DFT results

Formula, Symmetry, System, Method, Remark, Result, experiment
tetragonal AlCuSi2P4, "I-42m, no. 121", -, HSE06+D3, -, theoretical minimum direct energy gap 1.26 eV; crystallographic density D_x 3.14 g cm⁻³; energy relative to the most stable decomposition products 36 meV atom⁻¹, -
hexagonal OsRe2B6, "P6_3/mmc, no. 194", -, DFT-PBEsol, -, "square-wire resistivity ρ (w = 8 nm, T = 300 K) 9.7 μΩ cm", -
rhombohedral Ga4Sc3O10, "R-3m, no. 166", -, DFT-r2SCAN, -, E_form -2.74 eV/atom, -
cubic BiLiS2, "Fd-3m, no. 227", -, DFT-r2SCAN, without LO-TO splitting, highest-frequency Γ mode without LO–TO splitting 261 1/cm, -
monoclinic Ta2Bi4PbO11Te, "P2/c, no. 13", -, DFT-r2SCAN, -, volume 15.6 Å³/atom, -
rhombohedral NdCrB2O6, "R-3, no. 148", -, DFT-HSE06, 4f levels left out, theoretical minimum direct energy gap 5.11 eV, -
monoclinic VPtO4, "C2/m, no. 12", "temperature: 300, mass of: Pt, mass: 48.0", "Boltzmann equation in the hybrid HSE06, with Pt's mass set to 48", without scattering by spins, "HSE06 Boltzmann-transport mean phonon thermal conductivity at room temperature with mass substitution on one element 28.53 W/m-K; largest principal value of the HSE06 BTE lattice thermal conductivity tensor at room temperature after mass substitution on one element 49.73 W/m-K; smallest principal value of the HSE06 BTE lattice thermal conductivity tensor at room temperature with the mass of one element artificially altered 13.34 W/m-K; κ_L,max/κ_L,min at room temperature (HSE06 phonon BTE, mass of one element altered) 3.73; mean lattice thermal conductivity κ_l at room temperature from HSE06 Boltzmann transport, with all elements monoisotopic and one assigned a different mass 28.57 W/m-K; lattice thermal conductivity along the a axis at room temperature from the Boltzmann transport equation using HSE06, with the mass of one element altered 22.36 W/m-K", -
GaBi, Pbcm, -, r2SCAN+rVV10, -, magnetic moment 0.00 μB per atom, -
monoclinic MoPb2O5, "C2/m, no. 12", temperature: 300, "Boltzmann equation in PET-MAD, on a structure that the potential relaxed and DFT didn't", -, mean frequency-normalised phonon linewidth at room temperature from MLIP-based Boltzmann transport 25.43 %, -
trigonal Cu2Te, "P-3m1, no. 164", -, DFT-HSE06, -, theoretical bandgap 0.00 eV, Cu2Te (phase not stated): optical gap = 1.04 eV (optical)
monoclinic Fe4NaB2N2F10, "P2_1, no. 4", -, r2SCAN+U, -, magnetic moment 0.00 μB per atom, -
Pt2ThSe4, P4/mnc, -, DFT-r2SCAN, -, volume 23.8 Å³/atom, -